Computed values

compound & space group & case & method & calculated band gap E$_g$ [eV] & experiment \\
\hline
monoclinic hafnium selenide (HfSe$_3$) & #11 & -0.75% uniaxial strain along [010] & HSE06+D3(BJ) & 0.52 & unstrained HfSe3 (ZrSe3 type, P21/m): optical gap = 1.02 eV (diffuse reflectance spectroscopy) \\